Calculated properties

compound & space group & method & remark & alloy formation enthalpy from the Immm parent compounds Fe2Ni3 and Fe2Co3 [meV/atom] \\
\hline
Fe2Co2Ni & #44 & EAM (force field) & doubtful: the cell and its end members may not have kept one structure & 17.99 \\